orthorhombic NiPtGe [Pnma], (112) face, spin-paired calculation by r²SCAN -> WF 4.99 eV
hexagonal GeTe [P6_3mc], (0001) face by r2SCAN+rVV10 -> surface energy per unit area 0.26 J/m2
trigonal ThAl2As2Te2 [P-3m1] by HSE06+D3 -> magnetic moment 0.00 μB/atom
IrTe [P63/mmc] by PBE -> enthalpy of formation 0.10 eV per atom
tetragonal Rb2CaMgCl6 [I4/m] by r2SCAN+rVV10 -> atomic volume 26.9 Å³/atom
hexagonal YInF6 [P-6] by r2SCAN+rVV10 -> electron band mass 0.65 m_0
ZSM-22-type SiGeO4 (TON) with 12 CF2 linkages by r2SCAN-D4 -> H2O binding energy 22.5 kJ/mol, mass per unit volume 2.84 g/cm3
orthorhombic LuPd [Pnma] by r²SCAN -> magnetic moment 0.00 μB/atom
tetragonal LuBiO4 [I-4m2] by HSE06 -> calculated smallest direct gap 2.75 eV
LiCo2Ge [Fm-3m] by r²SCAN -> magnetic moment 0.00 μB/atom
tetragonal Cs2Th(AsO4)2 [I4_1/amd], Ge replacing As by the study of a defect (r2SCAN, along one configuration coordinate) -> Huang-Rhys factor of the defect 30.4
LaRh2Si2 [I4/mmm], (001) surface by r²SCAN -> surface energy per unit area 1.36 J/m2
monoclinic PbSnGe2S4 [Pm], (201) face by r2SCAN+rVV10 -> semi-local DFT ionization potential (IP) 5.04 eV, electron affinity (semilocal DFT) 3.98 eV
B4O5S [P1] by r2SCAN+D4 -> atomic volume 12.7 Å³/atom
trigonal SrCd2Br6 [P-31m] by rev-vdW-DF2 -> crystallographic density Dx 4.60 g/cm3, E_hull (compound itself excluded from the hull) 34 meV atom⁻¹
monoclinic ZrTe3 [P2_1/m] by r2SCAN+rVV10 -> magnetic moment 0.00 μB/atom
orthorhombic Lu2Ru5B4 [Fmmm], (010) face by RPBE -> dissociative adsorption barrier of gas-phase N2 (RPBE) 0.00 eV, DFT-RPBE N2 dissociation barrier relative to the adsorbed molecule 0.99 eV, ETS for N2 dissociation in RPBE -0.11 eV, non-dissociative N2 adsorption energy with the RPBE functional -1.10 eV, E_ads(dissociated N2, adjacent fragments, RPBE) -1.44 eV
monoclinic BiScO4 [P2/c] by r2SCAN+rVV10 -> atomic volume 12.5 Å³/atom
orthorhombic MgAlBO4 [Pnma] by r²SCAN -> hole self-trapping energy 0.94 eV, self-trapped hole (STH) level above Ev 2.46 eV
monoclinic Ba3Ir2Ga2 [C2/m] by r²SCAN -> magnetic moment 0.00 μB/atom
monoclinic LiClO3 [C2/m] by HSE06 -> calculated bandgap 7.24 eV
orthorhombic ThInPo [Pnma] by r²SCAN -> crystallographic density Dx 9.70 g/cm3, E_hull (compound itself excluded from the hull) 151 meV atom⁻¹, energy of cohesion 4.14 eV per atom, density of states at the Fermi energy 0.57 per eV per atom
NV⁻ center with Sn at a back site in 3C-SiC with 0.8% ¹³C and 2.4% ²⁹Si under (0, 0, +1)% strain by our DFT code (PBE, 216 sites) and PyCCE -> ¹³C isotropic hyperfine constant a at the C1 site 74.3 MHz, nuclear memories per centre 0.331, effective transverse relaxation time T2* 1.23 µs, Hahn-echo coherence time T2 2.17 ms
monoclinic BaCa2(O2)3 [C2/c] by r2SCAN+rVV10 -> enthalpy of formation -2.17 eV per atom
trigonal KAlPH [P3m1] by r2SCAN+rVV10 -> calculated bandgap 2.79 eV
Cd2SnS4 [I-4] by HSE06+D3 -> atomic volume 24.4 Å³/atom
SnMe2(OCH2CF3)2, 250 °C by our DFT code (PBE-D3) -> energy change for the reaction on oxide -0.18 eV, log₁₀ of the oxide selectivity S_oxide 0.03, log₁₀ of the saturation dose for coating the hole, in Pa·s 1.91, log₁₀ θ (slower surface) 0.00
Na-doped SnSe (10^19.83 cm⁻³) grown at 700 °C with an anion share of 1 by HSE (33% exact exchange) -> acceptor depth 0.00300 eV
rhombohedral K3Cu3As2 [R-3m], (0001) face by HSE06, with the vacuum from r2SCAN+rVV10 -> HSE06 ionisation potential (IP) for the lowest-energy facet 2.76 eV, E_vac − EC (HSE06) 0.70 eV
orthorhombic Li2SnPoO6 [Pnn2] by r²SCAN -> enthalpy of formation -1.53 eV per atom
silicon doped with 1.5×10¹³ cm⁻³ of aluminum at a strain of +0.42% by VASP (r2SCAN) -> binding energy 39.7 meV, root-mean-square radius 2.69 nm, carrier freezeout temperature (Tfo) 48.5 K
Al3GaAs3P (thickness 1.05 um, dopant conc. 1E+15 cm-3) by diode avalanche simulation with ionisation coefficients from HSE06-matched PBE bands and PBE phonons -> V_(BR) 52.1 V